Computed values

crystal; system; functional; q_Hirshfeld(Cr) [e]; least positive Hirshfeld partial charge among the CO ligands [e]; max. signed Hirshfeld charge on one CO ligand [e]; Hirshfeld partial charge on the CH3NC ligand [e]
gaseous Cr(CO)4(CNMe); name: tetracarbonyl(methyl isocyanide)chromium; ωB97X-D3(BJ); 0.26; -0.15; -0.08; 0.14